Relaxed structures from a DFT study of a neutral N atom on Si's site in clean Si(001)-2×1, calculated in a cell of four dimers

They can include metastable forms and reference structures, such as a clean host or a free molecule. Learned potentials proposed many of the starting structures, and made any amorphous part.

A slab (H16NSi111), relaxed in r2SCAN+rVV10 with the first 32 atoms held:
128
Lattice="10.8716 0 0 0 10.8716 0 0 0 32.5" pbc="T T F"
H 3.276 0.558 6
H 8.711 0.558 6
H 4.878 2.16 6
H 10.314 2.16 6
H 0.558 3.276 6
H 5.994 3.276 6
H 2.16 4.878 6
H 7.596 4.878 6
H 3.276 5.994 6
H 8.711 5.994 6
H 4.878 7.596 6
H 10.314 7.596 6
H 0.558 8.711 6
H 5.994 8.711 6
H 2.16 10.314 6
H 7.596 10.314 6
Si 4.077 1.359 6.968
Si 9.513 1.359 6.968
Si 1.359 4.077 6.968
Si 6.795 4.077 6.968
Si 4.077 6.795 6.968
Si 9.513 6.795 6.968
Si 1.359 9.513 6.968
Si 6.795 9.513 6.968
Si 0 0 8.327
Si 5.436 0 8.327
Si 2.718 2.718 8.327
Si 8.154 2.718 8.327
Si 0 5.436 8.327
Si 5.436 5.436 8.327
Si 2.718 8.154 8.327
Si 8.154 8.154 8.327
Si 1.362 1.361 9.678
Si 6.797 1.351 9.689
Si 4.068 4.079 9.69
Si 9.522 4.073 9.683
Si 1.356 6.792 9.685
Si 6.792 6.804 9.683
Si 4.079 9.515 9.678
Si 9.51 9.51 9.685
Si 2.722 0.004 11.027
Si 0.019 2.719 11.047
Si 5.437 2.719 11.036
Si 8.153 5.435 11.02
Si 10.868 8.149 11.04
Si 5.437 8.173 11.046
Si 2.699 5.433 11.058
Si 8.151 10.855 11.057
Si 4.078 1.359 12.39
Si 9.525 1.356 12.382
Si 6.801 4.082 12.38
Si 4.074 6.807 12.38
Si 9.5 6.781 12.388
Si 1.365 9.518 12.375
Si 6.788 9.511 12.449
Si 1.355 4.07 12.451
Si 8.169 2.723 13.724
Si 5.436 5.446 13.723
Si 2.722 8.17 13.732
Si 0.012 10.87 13.733
Si 5.429 0.048 13.791
Si 2.761 2.706 13.789
Si 10.814 5.429 13.786
Si 8.144 8.095 13.781
Si 1.364 1.353 15.108
Si 6.819 1.44 15.133
Si 4.152 4.093 15.132
Si 1.351 6.8 15.056
Si 4.076 9.522 15.109
Si 9.512 9.499 15.058
Si 9.442 4.053 15.177
Si 6.766 6.724 15.17
Si 2.712 5.438 16.385
Si 10.832 8.113 16.397
Si 8.159 10.868 16.39
Si 2.746 0.027 16.464
Si 0.004 2.711 16.465
Si 5.432 8.156 16.463
Si 5.632 2.913 16.588
Si 7.956 5.247 16.632
N 6.764 4.056 17.736
Si 4.169 1.448 17.784
Si 9.426 1.392 17.762
Si 1.387 4.102 17.777
Si 4.113 6.7 17.752
Si 9.467 6.746 17.791
Si 1.326 9.479 17.765
Si 6.823 9.538 17.777
Si 7.924 2.862 18.924
Si 5.611 5.226 18.906
Si 5.449 0.02 19.118
Si 2.769 2.758 19.121
Si 0.025 5.459 19.125
Si 2.692 8.067 19.101
Si 8.21 8.203 19.125
Si 10.823 10.869 19.105
Si 1.373 1.357 20.349
Si 9.419 4.076 20.283
Si 6.834 6.716 20.268
Si 4.05 9.48 20.343
Si 6.751 1.419 20.493
Si 4.188 4.07 20.485
Si 1.35 6.784 20.564
Si 9.542 9.539 20.568
Si 10.802 2.686 21.597
Si 5.419 8.069 21.583
Si 8.161 5.436 21.69
Si 2.714 10.853 21.68
Si 8.143 0.043 21.887
Si 2.777 5.434 21.881
Si 5.443 2.722 21.971
Si 0.011 8.161 21.963
Si 1.342 3.927 23.067
Si 6.772 9.347 23.063
Si 3.927 1.357 23.191
Si 9.496 1.506 23.177
Si 6.955 4.081 23.216
Si 9.367 6.819 23.196
Si 4.103 6.914 23.171
Si 1.507 9.509 23.212
Si 10.181 4.756 23.832
Si 4.733 10.16 23.834
Si 0.681 0.696 23.862
Si 6.16 6.143 23.899
Si 2.223 2.294 24.554
Si 8.642 3.182 24.641
Si 7.7 7.762 24.61
Si 3.201 8.59 24.605
